- AgCuHgI4 in P222: DFT-PBE unit cell dimension a 6.303 angstrom, cell parameter along the b axis 6.428 angstrom, length of lattice vector c 6.556 angstrom, crystal density 5.499 g/cm^3, nearest-neighbor distance averaged over all atoms 2.715 angstrom
- tetragonal ordered In₀.₂₅Ga₀.₇₅Sb in I4̄2m, No. 121, Fmm2 atomic arrangement: DFT-r2SCAN crystal density 5.546 g/cm^3, nearest-neighbor distance averaged over all atoms 2.682 angstrom, unit cell dimension a 6.243 angstrom, length of lattice vector c 24.92 angstrom
- hexagonal ZrScInC in P6̄m2, No. 187, biaxially strained by -3% in the (101̄0) plane, cell otherwise fixed: DFT-r2SCAN nearest-neighbor distance averaged over all atoms 2.464 angstrom, distance from scandium to the closest atom in its first coordination shell 2.290 angstrom, longest Sc–X distance (X = first-shell neighbor) 2.330 angstrom
- monoclinic ordered AlTe₀.₂₅Se₀.₆₂₅S₀.₁₂₅ in Pm, No. 6, +4.5% strain applied along the [100] axis: PBE+D3(BJ) average electron effective mass 0.43 m_e
- hexagonal Cd₂AsBr in P6̄m2, No. 187: DFT (LDA) average DOS within approximately ±0.2 eV of the Fermi level 0.277 states/eV per atom, average Fermi velocity 4.788 10⁵ m/s
- 8H-zinc sulfide: DFT-r2SCAN average electron effective mass 0.20 m_e [measured: ZnS (phase not stated): electron mass 0.28 m_e (300 K)]
- AlBN2 in P3m1, +2.4% uniaxial strain along [0001]: CHGNet 0.3.0 (machine-learned potential) frequency of the lowest Γ-point optical mode (negative values denote imaginary frequencies) 103.0 1/cm
- orthorhombic Na₂YTe₂F in Cmmm, No. 65: DFT-PBE average electron effective mass 0.36 m_e
- InGa2N2Sb in Imm2: DFT-PBEsol average volume per atom 16.9 Å³ per atom
- ordered Al₀.₅In₀.₂₅Ga₀.₂₅Te₀.₂₅Se₀.₇₅, 2D slab: PBE0@PBE (remark: doubtful) electron affinity 3.32 eV
- rhombohedral ordered In₀.₈Al₀.₂As in R3m, No. 160: PET-OMAD-S (machine-learned potential) average volume per atom 27.1 Å³ per atom
- orthorhombic ordered Mg₀.₂₅Cd₀.₂₅Zn₀.₅O in Pmm2, No. 25, biaxially strained by -3% in the (100) plane, cell otherwise fixed: DFT (LDA) frequency of the lowest Γ-point optical mode (negative values denote imaginary frequencies) 58.16 1/cm
- monoclinic Sn₄Hf₃GeN₈ in Pm, No. 6: PET-OMat-S (machine-learned potential) average volume per atom 16.6 Å³ per atom
- HfZrRuN3 in P21/m: PET-OMat-S (machine-learned potential) frequency of the lowest Γ-point optical mode (negative values denote imaginary frequencies) -44.77 1/cm
- hexagonal WSeTe in P6̄m2, No. 187, ε_biax = +1% in the (0001) plane: rev-vdW-DF2 elastic strain energy 2.569 meV atom⁻¹, direction-averaged in-plane stress σip (positive for tension) 1.815 GPa
- monoclinic Pb₂Si₃ in Cm, No. 8: PET-MAD-S 1.6 (machine-learned potential) frequency of the lowest Γ-point optical mode (negative values denote imaginary frequencies) 42.42 1/cm